Formula; Symmetry; System; Method; Remark; Result
BaHg2Tl2; P42/mnm; r2SCAN structure; LAK + Boltzmann transport with a constant mean free path; not checked against measurements; "orbital contribution to the transverse MR ratio (3-axis avg., B·λ = 100 T·nm) 4.3 %; orbital contribution to the transverse MR ratio (3-axis avg., B·λ = 1000 T·nm) 66 %; orbital Δρ/ρ (B ∥ I, three-axis average, Bℓ = 100 T nm) 2.3 %; orbital Δρ/ρ (B ∥ I, three-axis average, Bℓ = 1000 T nm) 26 %"
amorphous In-Ga oxide (In:Ga = 3:1); -; "O atom (of a hydroxyl; neighbours In at 2.13 Å (which has 6 O), Ga at 2.20 Å (5 O), In at 2.25 Å (5 O); H at 0.972 Å; 0.97 Å from the defect) at interstitial H (charge +1; as a hydroxyl; nearest metals In at 2.8 Å, Ga at 2.9 Å, In at 2.9 Å, In at 3.1 Å and In at 3.1 Å)"; LAK ΔSCF on r2SCAN geometries; "a learned potential made the glass; includes a lasting rearrangement of the glass; without the cell's charged background, about 0.2 eV higher per unit of positive charge"; ΔBE(O 1s) relative to the O mean in the defect-free film 1.67 eV
single-silanol-terminated (101) surface of α-cristobalite SiO2 with a hydroxyl density of 4.9 nm⁻²; -; etch step (*O)3SiCl + HF(g) + H2O(g) → (*O)3SiF + HCl(g) + H2O(g) (HF replacing Cl, with H2O as the proton's relay), 1.63 nm² cell; transition-state theory on HSE06-D3(BJ)//r2SCAN+rVV10 with a ωB97M-V cluster correction; r2SCAN+rVV10 missed its lab check on barriers; "log10 of the forward rate constant (s⁻¹) at 25 °C, starting from the adsorbed reactant -6.9; log10 of the forward rate constant (s⁻¹) at 250 °C, starting from the adsorbed reactant 0.8; log10 of the forward rate constant (s⁻¹) at 600 °C, starting from the adsorbed reactant 4.9"
Ir(111), with a quarter layer of O in fcc hollows (2×2); -; "Zn atom (in C2H5Zn; bonded to C, and to 3 Ir of the surface) of reacted ZnEt2 (split into C2H5Zn (on Ir) and C2H5 (on Ir)), coverage 0.98 per nm²"; r2SCAN+rVV10; other products may be lower; "interatomic distance between bonded Zn and C atoms 1.94 Å; shortest Zn–Ir bond length to the surface 2.58 Å; maximum Zn–Ir bond distance to the substrate 2.67 Å; height relative to the topmost heavy atom of the surface before adsorption 0.9 Å"
single H2O inserted as an intact molecule or an OH pair into an a-InGaZnO4 model cooled at 3 K/ps; -; at a site beside a void where it rests at charge 0 as two hydroxyls, with O bonded to Ga at 1.91 Å, Zn at 2.01 Å, Zn at 2.09 Å, and O bonded to Ga at 2.01 Å, In at 2.26 Å; HSE06 (relaxed in HSE06); "a learned potential made the glass; not checked against measurements, and a related check on crystals missed; one site in one model"; E(2 OH) − E(intact molecule) -1.18 eV
sublimation 1/2 Zr2(NMe2)6I2(s) → ZrC6H18IN3(g); -; molecular crystal, space group P-1, 2 formula units per primitive cell; PBE0-D4//rev-vdW-DF2; the same calculation in rev-vdW-DF2 missed its lab check on differences between like compounds; "static energy of sublimation ΔE_sub, phonons and molecular vibrations excluded 107.6 kJ mol⁻¹; ΔH_sub(298 K) estimated as ΔE_static − 2RT 102.7 kJ mol⁻¹"
non-crystalline In–Ga–Zn oxide with [In]:[Ga]:[Zn] = 1:3:6; -; O atom (bonded to 1 In and 3 Zn at 1.91 to 2.22 Å), defect-free, quenched sample 1; r2SCAN with semicore states; "such values missed their lab check; a learned potential made the glass"; oxygen-17 quadrupolar coupling C_Q -3.51 MHz
β-Si3N4; -; oxygen interstitial, charge -1, spin 1/2, about Cs symmetry, nucleus: Si with 4 N at 1.74 Å, 3.06 Å from the atom with the most spin; HSE; "this charge is never the stable one; the isotropic part lacks core polarization"; "isotropic ²⁹Si hyperfine parameter A_iso -0.89 MHz; b(²⁹Si) (A∥ = a + 2b) -0.53 MHz"
initially clean amorphous Al2O3 after adsorption of 5.4 HF/nm²; -; 1.11 nm² cell; r2SCAN+rVV10; "a rebuilt layer, which a real surface needn't reach; one patch of a glass that a learned potential made; the slab may be too thin"; "initial mean Bader charge of surface Al later bonded to 1 added F 2.57 e; post-modification mean Bader charge of surface Al bound to 1 added F 2.60 e; d_bb(Al–O), mean over intact back bonds, before modification, surface Al bonded to 1 added F 1.778 Å; average length of the unbroken Al–O back bonds after surface modification, for surface Al atoms with 1 added F attached 1.802 Å"
bare W(110); -; HfI4 adsorbed, 1.13 nm² cell; optB88-vdW//r2SCAN+rVV10; not checked against measurements; energy change on adsorption of the intact molecule (negative if bound) -4.64 eV
O vacancy near the interface of amorphous Al2O3 on cubic bixbyite In2O3(001); -; 4.7 Å into the bixbyite In2O3 from interface 1; r²SCAN; "one site in one model; shallow levels aren't counted"; energetically favoured charge state throughout the energy gap of In2O3 in the bixbyite structure 2 e
zirconium oxide (ZrO2); P42/nmc, No. 137; carbon incorporated on the oxygen sublattice, in the growth that favours it most, with chemical potentials relative to the elements of 0 eV for C and -4.58 eV for O; r2SCAN with HSE06 band edges; "an unsure finite-size correction; not checked against measurements"; "formation energy E_f of the defect with charge +6 for a Fermi level at the top of the valence band -16.44 eV; formation energy with the Fermi level at midgap 0.68 eV"
HCl_ad → Cl_ad + H_ad on MoSi2(112) (tetragonal, Si termination, preadsorbed O at 14.5 nm⁻²); -; 1.24 nm² cell; RPBE//rev-vdW-DF2; "the layer has a lower arrangement that the search missed; the surface itself rearranges; the layer rearranges into a higher form than its reference, and a lower one may exist; may include a further rebuilding of the surface"; "E_TS − E(gas-phase reactant) 0.94 eV; E_TS(covered) − E_TS(clean), both relative to the gas phase 0.65 eV"
amorphous HfO2 with 6.7×10¹⁴ OH/cm²; -; "tetrakis(dimethylamido)hafnium adsorbed on a full inhibitor layer of trichloro(propyl)silane (bound by Si(nPr)Cl3 + H* → SiC3H7Cl2* + HCl; 2.5 per nm²), 1.19 nm² cell"; optB88-vdW//r2SCAN+rVV10; "not checked against measurements; one patch of a glass that a learned potential made"; energy change on adsorption of the intact molecule (negative if bound) -1.17 eV
2H polytype of MoSe2 (P63/mmc) with arsenic replacing 6.25% of the selenium (2.0×10²¹ dopant atoms per cm³); -; bulk layered crystal, periodic array of neutral dopants, at the undoped r2SCAN+rVV10 lattice, no spin-orbit coupling; r2SCAN on r2SCAN+rVV10 geometries; "the same calculation in HSE06 missed its lab check; the sampled k-points may miss some valleys"; "hole optical mass in the jellium-doped pure host at equal carrier density 1.07 m_e; unscreened plasma energy of the pristine host with as many holes and a uniform compensating background charge 1.61 eV"
isolated Br⁰–Xe⁰ atom pair; -; lowest electronic state found; scalar-relativistic r2SCAN; -; "splitting between the two lowest-energy electron configurations found (R = 1.1 Å) 0.56 eV; splitting between the two lowest-energy electron configurations found (R = 1.2 Å) 0.08 eV; splitting between the two lowest-energy electron configurations found (R = 1.3 Å) 0.40 eV; splitting between the two lowest-energy electron configurations found (R = 1.4 Å) 0.82 eV; splitting between the two lowest-energy electron configurations found (R = 3 Å) 0.78 eV"
gaseous C6H5Cl; -; name: chlorobenzene; ωB97X-D3(BJ); -; "bond distance d(C–Cl) 1.735 Å; d(C–C) 1.387 Å; bond distance d(C–H) 1.083 Å"
MoHF4 adsorbed on Mo(110); -; -; rev-vdW-DF2; some starts fell apart, so it may be short-lived; "Bader net charge Q_ads -1.41 e; change in work function due to adsorption of one adsorbate per 1.12 nm² 0.91 eV; maximum harmonic vibrational wavenumber of the adsorbate 1485 cm-1"
Cs; P63/mmc; r2SCAN structure; HSE; -; "ρλ along the a axis at constant λ 32.3 ×10⁻¹⁶ Ω m²; c-axis ρ₀λ figure of merit in the constant-mean-free-path approximation 31.7 ×10⁻¹⁶ Ω m²; resistivity-mean free path product ρλ in the constant-λ approximation (from the orientationally averaged conductivity) 32.1 ×10⁻¹⁶ Ω m²"
P-doped 3C-SiC (F-43m, 4.5×10²⁰ cm⁻³, 0.926% of Si sites substituted); -; periodic array of neutral dopants, at the undoped r2SCAN lattice, no spin-orbit coupling; TASK on r2SCAN geometries; not checked against measurements; n/N_D 1
Ge(100)-(2×1), with one OH and one H on each dimer, and every OH on the same side of the row; -; "Mo atom (in ClMoO2; bonded to 2 O and Cl, and to 2 O of the surface) of the adsorbed product of the step O-H* + MoO2Cl2 → O-MoO2Cl* + HCl, coverage 0.78 per nm²"; r2SCAN on r2SCAN+rVV10 geometries; "the product may have lower forms; less sure, as electrons probably drifted into a level that the hole pulls down"; "QTAIM charge of Mo in the presence of the core hole, including the hole's charge 2.26 e; extra electrons in the adsorbate's Bader volumes with the core hole relative to the ground state (overestimate of charge transfer) 0.62"
gas-phase dissociative electron attachment e⁻ + Hdmpd → (CH3)2CCHCCH2 + CH3⁻; -; parent molecule: 2,4-dimethyl-1,3-pentadiene; B2GP-PLYP-D3(BJ)//ωB97X-D3(BJ); not checked against measurements; 0 K thermochemical threshold energy 3.70 eV
gas-phase reaction Ru(cyclo[CHCHCHCHN])(EtCp) + SiF(OSiH3)3 → Ru(EtCp)F + Si(OSiH3)3(cyclo[NCHCHCHCH]); -; "second reactant: a molecular model of a fluoride; surface modeled: silica"; collision-limit rate theory on r2SCAN-D4//ωB97X-D3(BJ); "not checked against measurements; no saddle was found, and the real rate may be far lower"; "upper-bound log₁₀[k_∞(100 °C)/(cm³ molec⁻¹ s⁻¹)] -39.2; upper-bound log₁₀[k_∞(200 °C)/(cm³ molec⁻¹ s⁻¹)] -32.6; upper-bound log₁₀[k_∞(300 °C)/(cm³ molec⁻¹ s⁻¹)] -28.3; upper-bound log₁₀[k_∞(400 °C)/(cm³ molec⁻¹ s⁻¹)] -25.3"
Lu-Ta co-doped m-Hf0.5Zr0.5O2 (P21/c), 6.25 cat% Lu and 6.25 cat% Ta; -; stress-free, one quasi-random Hf14Zr14Lu2Ta2O64 cell; HSE06 on r2SCAN+rVV10 geometries; not checked against measurements; "shift of the highest occupied level from its position in the polar Pca2_1 phase, using anion alignment 0.02 eV; CBM relative to the polar Pca21 phase's CBM, anion-aligned -0.17 eV"